Simulation summary

amorphous InGaZnO4 with a low mass density of 4.75 g cm⁻³, Zn atom (neighbours O at 1.90, 1.94, 2.03 and 2.04 Å; nearest metal In at 2.87 Å; 4.36 Å from the defect) at an O vacancy holding two H (charge +1; as two H on metals; the missing O was bonded to 2 In and 1 Ga; nearest metals Ga at 1.7 Å, In at 2.0 Å, In at 2.4 Å, Ga at 3.3 Å and Zn at 3.9 Å) / r²SCAN (remark: a learned potential made the glass; the structure isn't a minimum in HSE06; this form is never the stable one in HSE06) / net s spin on the atom (in its PAW sphere): 0.003 electrons / net p spin on the atom (in its PAW sphere): 0.004 electrons / net d spin on the atom (in its PAW sphere): 0.002 electrons